AgCdAlTe3 in Cm, Fe on Al's site | r²SCAN+rVV10 with HSE06 band edges | (0/−) CTL above the VBM: 0.48 eV | (0/−) CTL below the CBM: 0.84 eV
tin(II) hydrogen phosphate (SnHPO4) in P21/c, No. 14, V_H defect, μi fixed by the host's decomposition phases | r²SCAN+rVV10 with HSE06 band edges (remark: further charges may be stable) | formation energy (charge 0, Fermi level at VBM): 1.38 eV | formation energy (charge -1, Fermi level at VBM): 2.54 eV
Sr2ScF7 in P21/c, Sc and Sr on each other's sites, charge: 0 | r2SCAN meta-GGA | energy cost of swapping two nearby atoms: 1.90 eV
ZnO, Mo migration by the interstitial mechanism, wurtzite, charge +4, unpaired electrons: 2 | HSE06 hybrid DFT (remark: In r2SCAN a form with the displaced host atom further from the guest, or the host further rearranged, lies up to 0.8 eV below the lowest compact form; this method missed its lab check) | Em in the (0 0 1) plane: 1.13 eV
Sc2TeS2 in Immm, No. 71, (0 1 0) face, terminated by Sc2TeS2 over Sc2TeS2, from the bulk band edges | HSE06 hybrid DFT | electron affinity χ: 4.2 eV
BaZn2V2O8 in P-3, No. 147, (10-11) face, terminated by O over Zn, from the bulk band edges | r2SCAN meta-GGA | ionisation energy: 7.0 eV
Ge0.75Cd0.25Se in Pnma, random alloy | r²SCAN+rVV10 (remark: The cell didn't keep the structure that is given, since its atoms moved up to 2.6 Å from their sites and it was strained by 11%, so its values are those of a distorted form) | mixing energy: 43.9 meV per atom | regular solution parameter Ω: 0.469 eV per shared site | mass per unit volume: 5.46 g/cm³ | relative volume of mixing ΔV_mix/V_Vegard: 0.1 %
strontium zirconate (SrZrO3) in Pnma, No. 62, Sr vacancy (V_Sr) diffusion, ion charge: 2, path: the easiest that leads in all three directions | r²SCAN on a learned potential's paths | migration barrier Em for 3D percolation: 3.39 eV
jadeite (NaAlSi2O6) in C2/c, (100) surface, ending in half a plane of NaAl over O, from the bulk band edges | r2SCAN meta-GGA | ionisation energy: 5.5 eV
orthorhombic zinc silicon nitride in Pna21, No. 33, Al_Si defect | HSE06 hybrid DFT (remark: further charges may be stable) | (0/−) CTL above the VBM: 0.47 eV | (0/−) CTL below the CBM: 4.36 eV
YPd2Ga3 in P6/mmm, No. 191, (10-11) face, terminated by a half layer of Ga over Pd | r2SCAN meta-GGA | mean of the two principal surface stresses (tension positive): 1.6 N/m
monoclinic hafnium oxide in P21/c, No. 14, N_O-Y_Hf complex | HSE06 hybrid DFT (remark: the host may rearrange around N_O–Y_Hf(+1)) | total magnetisation (charge state +1): 1 Bohr magnetons
C28H22N2O18Sm2 in P-1, No. 2, V_H defect, 2i position, fractional coordinates 0.43, 0.39, 0.93 | r²SCAN+rVV10 with HSE06 band edges | number of unpaired spins in charge state 0: 1 | number of unpaired spins in charge state -1: 0.00
kalininite (zinc thiochromite), (1 0 0) face, terminated by a half layer of Zn over 2 S, from the bulk band edges | HSE06 hybrid DFT | electron affinity χ: 4.9 eV
D019 WCo3, dilute Sb impurity | r2SCAN meta-GGA (remark: it replaces W) | ΔH_sol at saturation: 1.20 eV | volume change: 3.9 Å³ per solute atom
NdZnSn in P63/mmc, No. 194, (0001) face, terminated by a half layer of Nd over Sn | r2SCAN meta-GGA | electron work function: 2.0 eV
Ag2In2Se3S in C2, No. 5 | r²SCAN+rVV10 | atomic volume: 26 Å3/atom
antifluorite Rb2O in Fm-3m, (331) surface, ending in Rb over O | r²SCAN+rVV10 | depth of empty surface states below the conduction band minimum: 0.82 eV | mean of the two principal surface stresses (tension positive): 0.7 N/m
SrY2O4 in Pnma, (001) surface, ending in O over O and Sr, from the bulk band edges | r2SCAN meta-GGA | electron affinity χ: 1.3 eV
Zn3BeSe4 in I-42m, Li on Zn's site, site 2a at 0 0 0, in the growth that favours it most | r²SCAN with HSE06 band edges | formation energy (charge 0, Fermi level at VBM): 1.08 eV | formation energy (charge -1, Fermi level at VBM): 1.17 eV
CuInGeSe4 in I-4, No. 82, V_Cu defect | HSE06 hybrid DFT | (0/−) CTL above the VBM: 0.07 eV | (0/−) CTL below the CBM: 1.67 eV
Y4MgAg2Zn in R-3m, No. 166, (0001) face, terminated by a half layer of Mg over Y | r2SCAN meta-GGA | outward relaxation of surface Mg atoms relative to the slab center: -0.08 Å
MgCd2ZnTe4 in I-4, No. 82, (0 0 1) face, terminated by Cd (out of MgCd) over 2 Te, from the bulk band edges | r²SCAN+rVV10 | ionisation energy: 5.4 eV
YMgInS4 in Imma, No. 74, In_Mg defect | r²SCAN with HSE06 band edges (remark: further charges may be stable) | (+/0) CTL above the VBM: 1.70 eV | (+/0) CTL below the CBM: 0.02 eV
Ba2Pd4AgSb3 in P-4m2, (001) surface, ending in Pd over AgSb and, on the other side, ending in Ba over Sb | r2SCAN meta-GGA | mean surface energy γ: 0.97 J/m² | isotropic part of the mean tensile surface stress: -0.2 N/m
magnesium sulfide (MgS) in R3m, No. 160, P_S defect, Wyckoff position 3a (0, 0, 0.31) | r²SCAN with HSE06 band edges | emission linewidth at 300 K for electron capture by the 0 charge state: 0.46 eV
La4C2Br5 in Immm, No. 71 | r²SCAN+rVV10 | shortest C–C bond length: 1.42 Å | shortest La–C distance: 2.31 Å | shortest La–Br distance: 3.07 Å
Cd2TeSe in P-4m2, Cd vacancy | r²SCAN+rVV10 with HSE06 band edges (remark: further charges may be stable) | zero-phonon line for hole capture in charge state -1: 0.69 eV | structural relaxation energy after a defect of charge -1 captures a hole: 0.17 eV | average phonon energy ⟨ħω⟩ for hole trapping at a defect of charge -1: 4 meV | lower limit of the Huang-Rhys parameter for hole capture at q = -1: 40.5 | classical hole capture barrier from the configuration coordinate diagram (initial charge -1): 0.39 eV | peak emission energy Eem for hole capture at charge -1 (if radiative): 0.52 eV
BeGeAsP in Cc, No. 9, (0 0 1) face, terminated by a half layer of AsP over BeGe, from the bulk band edges | r2SCAN meta-GGA | ionisation energy: 5.4 eV
Bi2MgO4 in C2/m, No. 12 | r²SCAN with HSE06 band edges | p-type doping limit above the VBM: 1.11 eV | n-type pinning energy below the conduction band minimum: 0.54 eV
CeSn3 in Pm-3m, No. 221, (1 0 0) face, terminated by a half layer of CeSn over 2 Sn | r2SCAN meta-GGA | on-site magnetic moment μ of the outermost Ce atoms: 1.13 Bohr magnetons
CuMnFeS4 in P4122, No. 91, (1 0 0) face, terminated by a half layer of S over a half layer of Mn, a half layer of S and Cu2MnFeS4 | r2SCAN meta-GGA | mean of the two principal surface stresses (tension positive): -0.1 N/m